At the r2SCAN+rVV10 level, Tl9SbTe3S3 (P1) (remark: without LO-TO splitting) shows a highest zone-center phonon frequency of 281 cm-1.

At the r2SCAN+D4 level, rhombohedral As2Te2Se (No. 166) (remark: without LO-TO splitting) shows a highest zone-center phonon frequency of 224 cm-1.